Calculated properties

- TiMoGeC3 (P3m1), on the lattice of TiMoSiC3: MS-B86bl DOS within ~0.4 eV of E$_{F}$ 0.160 states/eV per atom
- W10AgAu (C2/m): HSE DOS within ~0.4 eV of E$_{F}$ 0.479 states/eV per atom
- Pt$_{3}$CoSi$_{8}$ (Pm$\bar{3}$m): r2SCAN+rVV10 DOS within ~0.4 eV of E$_{F}$ 0.161 states/eV per atom
- NiIr$_{2}$ (P$\bar{3}$m1): r²SCAN DOS within ~0.4 eV of E$_{F}$ 1.111 states/eV per atom, spin polarisation near the Fermi level -16.99 %, maximum local spin moment 0.581 μ_B
- AlFe$_{2}$Ge (P4/mmm): optB86b-vdW DOS within ~0.4 eV of E$_{F}$ 0.926 states/eV per atom, spin polarisation near the Fermi level -7.45 %, maximum local spin moment 0.070 μ_B, E$_{mix}$ (ref. FeAl and FeGe, both Pm$\bar{3}$m) -55.27 meV per atom
- Pd$_{4}$Ru$_{3}$CoSi$_{4}$ (I$\bar{4}$2m): BEEF-vdW DOS within ~0.4 eV of E$_{F}$ 0.907 states/eV per atom, spin polarisation near the Fermi level -16.92 %, maximum local spin moment 0.872 μ_B
- Sn$_{4}$S$_{2}$Se$_{5}$Te (P3m1): v2-sregTM DOS within ~0.4 eV of E$_{F}$ 0.158 states/eV per atom
- Ni5Sn (Cmmm): GGA-PBEsol DOS within ~0.4 eV of E$_{F}$ 1.370 states/eV per atom, spin polarisation near the Fermi level -14.20 %, Γ-point frequency of the computational cell's topmost phonon branch 289.8 cm-1, maximum local spin moment 0.161 μ_B
- RhCdAuZn3 (I4/mmm): GGA-PBEsol DOS within ~0.4 eV of E$_{F}$ 0.288 states/eV per atom, Γ-point frequency of the computational cell's topmost phonon branch 237.9 cm-1, E$_{mix}$ (ref. RhAu$_{2}$Zn$_{3}$ and RhCd$_{2}$Zn$_{3}$, both P4/mmm) -21.01 meV per atom
- Rh$_{9}$WCr$_{2}$ (P$\bar{3}$m1): HSE DOS within ~0.4 eV of E$_{F}$ 0.639 states/eV per atom, spin polarisation near the Fermi level 27.12 %, maximum local spin moment 3.315 μ_B
- GaTa$_{4}$Ge (I422): r²SCAN DOS within ~0.4 eV of E$_{F}$ 0.529 states/eV per atom, Γ-point frequency of the computational cell's topmost phonon branch 304.7 cm-1
- Zn3PdCu4 (Im-3m): r²SCAN DOS within ~0.4 eV of E$_{F}$ 0.287 states/eV per atom, Γ-point frequency of the computational cell's topmost phonon branch 254.4 cm-1
- Cu$_{4}$SiGeTe$_{6}$ (Cm): AM05 DOS within ~0.4 eV of E$_{F}$ 0.227 states/eV per atom
- AgTi (P$\bar{6}$m2), 1:1 superlattice: DFT-LDA DOS within ~0.4 eV of E$_{F}$ 1.099 states/eV per atom
- Cu$_{4}$Hg$_{4}$As$_{3}$P (I4mm): vdW-DF3-opt2 DOS within ~0.4 eV of E$_{F}$ 0.360 states/eV per atom
- CoIr$_{2}$Zr (C2/m): optB88-vdW DOS within ~0.4 eV of E$_{F}$ 0.958 states/eV per atom